First-principles data

1. Ni(CH3N(CH3)CH2CHN(CH3)CH3) surface species on the (111) facet of Ni: optB88-vdW//rev-vdW-DF2 (remark: the same calculation in rev-vdW-DF2 missed its lab check) formation energy relative to Ni(s), CH4(g), NH3(g) and H2(g) 5.13 eV